Simulation summary

Calculations on NaAgCdF4 (space group #74) with HSE yield a calculated smallest valence-to-conduction band separation at the same k-point of 3.62 eV, a calculated energy gap including spin-orbit interaction of 3.45 eV and a calculated spin-orbit-corrected direct band-gap energy of 3.47 eV.

Calculations on LiBaF4 (space group #2) with HSE yield a calculated smallest valence-to-conduction band separation at the same k-point of 3.32 eV.

With r2SCAN+rVV10, we obtain for SmB6O8[B(OH)3](OH)5 (space group #2) (remark: 4f levels left out) a calculated smallest valence-to-conduction band separation at the same k-point of 6.50 eV.

With HSE, we obtain for Tl2PbCeS4 (space group #10) a calculated smallest valence-to-conduction band separation at the same k-point of 1.04 eV, a calculated energy gap including spin-orbit interaction of 0.74 eV and a calculated spin-orbit-corrected direct band-gap energy of 0.91 eV.

Calculations on KSrFeCmO6 (space group F-43m) with HSE yield a calculated smallest valence-to-conduction band separation at the same k-point of 0.69 eV.

Calculations on C12H21NO (space group P21) with HSE yield a calculated smallest valence-to-conduction band separation at the same k-point of 5.51 eV and a calculated energy gap including spin-orbit interaction of 5.32 eV.

With HSE, we obtain for K5BrCl4 (space group #12) a calculated smallest valence-to-conduction band separation at the same k-point of 6.06 eV and a calculated energy gap including spin-orbit interaction of 5.98 eV.

With HSE, we obtain for LaNiI (space group #164) a calculated smallest valence-to-conduction band separation at the same k-point of 0.42 eV, a calculated energy gap including spin-orbit interaction of 0.33 eV and a calculated spin-orbit-corrected direct band-gap energy of 0.43 eV.